Computed values

crystal; case; functional; remark; result
two-atom system of uncharged K and Mn in free space; lowest state found, E(AB) − E(A) − E(B); scalar-relativistic MP2; not checked against measurements; "V(r = 1.8 Å) 5.494 eV; V(r = 2.4 Å) 1.712 eV; V(r = 2.6 Å) 1.009 eV; V(r = 2.8 Å) 0.540 eV; V(r = 3 Å) 0.247 eV; V(r = 3.25 Å) 0.050 eV"
two-atom system of uncharged S and Nb in free space; lowest state found, E(AB) − E(A) − E(B); scalar-relativistic r²SCAN; not checked against measurements; "V(r = 1.8 Å) -3.122 eV; V(r = 2 Å) -5.158 eV"
two-atom system of uncharged Ti and Os in free space; lowest state found, E(AB) − E(A) − E(B); scalar-relativistic CCSD(T); not checked against measurements; V(r = 0.9 Å) 216.9 eV
two-atom system of uncharged F and Mn in free space; lowest state found, E(AB) − E(A) − E(B); scalar-relativistic r²SCAN; not checked against measurements; "V(r = 0.125 Å) 10961.4 eV; V(r = 0.15 Å) 7948.0 eV; V(r = 0.2 Å) 4525.9 eV; V(r = 0.25 Å) 2805.4 eV; V(r = 0.3 Å) 1868.0 eV; V(r = 0.35 Å) 1309.5 eV"
an isolated pair of neutral Br and Hf atoms; lowest electronic state found, relative to the separate atoms; scalar-relativistic CCSD(T); "not checked against measurements; lacks spin-orbit coupling, which matters here"; V(r = 1.8 Å) 3.132 eV
two-atom system of uncharged Te and Pb in free space; lowest state found, E(AB) − E(A) − E(B); scalar-relativistic MP2; "not checked against measurements; lacks spin-orbit coupling, which matters here"; "V(r = 2 Å) 1.543 eV; V(r = 2.2 Å) -2.217 eV; V(r = 2.4 Å) -3.683 eV"
two-atom system of uncharged Li and Tl in free space; lowest state found, E(AB) − E(A) − E(B); scalar-relativistic Hartree-Fock; "not checked against measurements; lacks spin-orbit coupling, which matters here"; "V(r = 1.3 Å) 13.39 eV; V(r = 1.4 Å) 9.458 eV; V(r = 1.5 Å) 6.733 eV; V(r = 1.6 Å) 4.820 eV; V(r = 1.8 Å) 2.515 eV; V(r = 2 Å) 1.234 eV"
two-atom system of uncharged Be and Cu in free space; lowest state found, E(AB) − E(A) − E(B); scalar-relativistic CCSD(T); not checked against measurements; "V(r = 1.4 Å) 2.414 eV; V(r = 1.5 Å) 1.040 eV; V(r = 1.6 Å) 0.116 eV; V(r = 1.8 Å) -0.845 eV"